Simulation summary

Crystal; Space group; System; Functional; Remark; Result
Na4CdAs2; R-3m; neutral Na vacancy (10-fold site), 28-atom cell; PBEsol; doubtful; "net spin magnetization integrated over the cell 0.139 Bohr magnetons; largest local magnetic moment (spin contribution) 0.011 Bohr magnetons"
O2 Si1; I-42d; Si-site Cd, site fraction 1/16; rMS-RPBEl; -; "net spin magnetization integrated over the cell 2 Bohr magnetons; largest local magnetic moment (spin contribution) 0.320 Bohr magnetons"
Ba1 Br2 H4 O2; C2/c; neutral H monovacancy (site 2 of 2), 36-site supercell; r²SCAN; -; "net spin magnetization integrated over the cell 1 Bohr magnetons; largest local magnetic moment (spin contribution) 0.300 Bohr magnetons"
Mo1 S1 Se3 W1; Pmm2; neutral Mo antisite on the Se site (site 2 of 3), 48-site supercell; TASK; -; "net spin magnetization integrated over the cell 1.999 Bohr magnetons; largest local magnetic moment (spin contribution) 2.263 Bohr magnetons"
O2 Sc1 Y1; R-3m; Sc-site vanadium, site fraction 1/7; r²SCAN; doubtful; "net spin magnetization integrated over the cell 1.999 Bohr magnetons; largest local magnetic moment (spin contribution) 1.525 Bohr magnetons"
ScGe2TaO8; I-4; neutral Ta-on-Ge antisite (site 1 of 2), 24-atom cell; PBEsol; -; "net spin magnetization integrated over the cell 1 Bohr magnetons; largest local magnetic moment (spin contribution) 0.181 Bohr magnetons"
rutile SnO2; -; Sn-site Ru, site fraction 1/8; r²SCAN; -; net spin magnetization integrated over the cell 2 Bohr magnetons
Al1 O4 W1; C2/m; Al-site vanadium, site fraction 1/8; r2SCAN+rVV10; -; "net spin magnetization integrated over the cell 2 Bohr magnetons; largest local magnetic moment (spin contribution) 1.572 Bohr magnetons"
tau-MnAl; P4/mmm; Ta substituting for Mn, 1 in 16; PBEsol; doubtful; net spin magnetization integrated over the cell 34.39 Bohr magnetons
As1 O6 Sr2 Y1; R-3; neutral Sr monovacancy, 30-site supercell; PBEsol; -; "net spin magnetization integrated over the cell 2 Bohr magnetons; largest local magnetic moment (spin contribution) 0.262 Bohr magnetons"
Ba1 Co1 O7 P2; P-1; P-site Ge (site 1 of 2), site fraction 1/12; r²SCAN; -; "net spin magnetization integrated over the cell 19 Bohr magnetons; largest local magnetic moment (spin contribution) 2.754 Bohr magnetons"
Ni1 O1; R-3m; Ni-site Mn, site fraction 1/14; PBEsol+U; -; "net spin magnetization integrated over the cell 3 Bohr magnetons; largest local magnetic moment (spin contribution) 4.407 Bohr magnetons"
t-LaVO4; -; vanadium-site Pd, site fraction 1/6; mBEEF; -; "net spin magnetization integrated over the cell 1 Bohr magnetons; largest local magnetic moment (spin contribution) 0.394 Bohr magnetons"
wolframite-type MgMoO4; P2/c; In substituting for Mo, 1 in 4; optB88-vdW; -; "net spin magnetization integrated over the cell 3 Bohr magnetons; largest local magnetic moment (spin contribution) 0.722 Bohr magnetons"
Cu3 Ga4 In1 O8; Pmm2; neutral O monovacancy (site 2 of 4), 32-site supercell; r²SCAN; doubtful; "net spin magnetization integrated over the cell 0.249 Bohr magnetons; largest local magnetic moment (spin contribution) 0.014 Bohr magnetons"
B3 Ca4 Li1 N6; Im-3m; B-site Ge, site fraction 1/6; AM05; -; "net spin magnetization integrated over the cell 1 Bohr magnetons; largest local magnetic moment (spin contribution) 0.249 Bohr magnetons"
trirutile Ta2VO6; -; Ta-site W, site fraction 1/8; r2SCAN+rVV10; not the ground state; "net spin magnetization integrated over the cell 13 Bohr magnetons; largest local magnetic moment (spin contribution) 2.163 Bohr magnetons"
cubic Rb2TiF6; Fm-3m; F-site S, site fraction 1/24; r²SCAN; -; net spin magnetization integrated over the cell 1 Bohr magnetons
Al1 Cr1 Se3; Cmc21; neutral Se antisite on the Al site, 30-site supercell; rVV10; doubtful: the moment doesn't fit the electron count, so bands are partly filled on this k-mesh; "net spin magnetization integrated over the cell 17.89 Bohr magnetons; largest local magnetic moment (spin contribution) 2.964 Bohr magnetons"
Fr1 O2 Y1; P63/mmc; O-site N, site fraction 1/16; PBEsol; -; "net spin magnetization integrated over the cell 1 Bohr magnetons; largest local magnetic moment (spin contribution) 0.699 Bohr magnetons"
α-PbO2-type GeO2; -; Ge-site Na, site fraction 1/16; AM05; -; "net spin magnetization integrated over the cell 3 Bohr magnetons; largest local magnetic moment (spin contribution) 0.405 Bohr magnetons"
Cu2 Hg1 Sn1 Te4; I-42m; Sn-site Bi, site fraction 1/4; PBEsol; doubtful; "net spin magnetization integrated over the cell 0.131 Bohr magnetons; largest local magnetic moment (spin contribution) 0.007 Bohr magnetons"
Br2 I2 Zr1; P-1; Zr-site Ta, site fraction 1/6; rVV10; doubtful: it relaxed to a cell whose proportions differ from the given one's by over 8%; "net spin magnetization integrated over the cell 1 Bohr magnetons; largest local magnetic moment (spin contribution) 0.575 Bohr magnetons"
chalcopyrite AgAlS2; -; S-site Bi, site fraction 1/16; PBEsol; -; "net spin magnetization integrated over the cell 1 Bohr magnetons; largest local magnetic moment (spin contribution) 0.225 Bohr magnetons"
Al2 Ga1 N4 Sc1; Cmmm; Ga-site Ge, site fraction 1/4; mBEEF; doubtful; "net spin magnetization integrated over the cell 0.190 Bohr magnetons; largest local magnetic moment (spin contribution) 0.114 Bohr magnetons"
I4 In1 Li1 O12; -; I-site Ti (site 2 of 2) in a sheet, site fraction 1/8; r2SCAN+D3(BJ)-ATM; -; "net spin magnetization integrated over the cell 1 Bohr magnetons; largest local magnetic moment (spin contribution) 0.780 Bohr magnetons"
2H-YCuO2; P63/mmc; Ti substituting for Y, 1 in 8; SOGGA; -; "net spin magnetization integrated over the cell 1.002 Bohr magnetons; largest local magnetic moment (spin contribution) 0.790 Bohr magnetons"
Ag2MnF6; C2/m; Hg substituting for Ag, 1 in 6; LDA; -; "net spin magnetization integrated over the cell 10 Bohr magnetons; largest local magnetic moment (spin contribution) 3.749 Bohr magnetons"
Be2 Cd2 S7 Zn3; Cm; neutral Be monovacancy (site 1 of 2), 42-site supercell; SCAN+rVV10; doubtful: the moment doesn't fit the electron count, so bands are partly filled on this k-mesh; "net spin magnetization integrated over the cell 1.419 Bohr magnetons; largest local magnetic moment (spin contribution) 0.276 Bohr magnetons"
O1 Te1 U1; P4/nmm; O-site Cl, site fraction 1/8; PBEsol; -; "net spin magnetization integrated over the cell 16.94 Bohr magnetons; largest local magnetic moment (spin contribution) 1.748 Bohr magnetons"
Al1 Ba1 La1 S4; P21/m; Al-site Sn, site fraction 1/4; PBEsol; -; "net spin magnetization integrated over the cell 1 Bohr magnetons; largest local magnetic moment (spin contribution) 0.154 Bohr magnetons"
alpha-NdB3O6; -; Nd-site La, site fraction 1/4; mBEEF; -; "net spin magnetization integrated over the cell 9 Bohr magnetons; largest local magnetic moment (spin contribution) 2.702 Bohr magnetons"